DFT results

With r2SCAN meta-GGA, we obtain for Rh2ZnO4 (No. 227) a heat of formation of -1.15 eV/atom.
Calculations on Zr4AsTe5 (R-3m) with r2SCAN meta-GGA yield a heat of formation of -1.05 eV/atom.
Calculations on MnCrAs2 (No. 31) with OFR2 yield a heat of formation of -0.30 eV/atom.
When Y2O3 (C) is measured, the formation enthalpy is -1905.3 kJ/mol (298 K). Calculations on A-type Y2O3 (P-3m1) with r2SCAN meta-GGA yield a heat of formation of -3.82 eV/atom.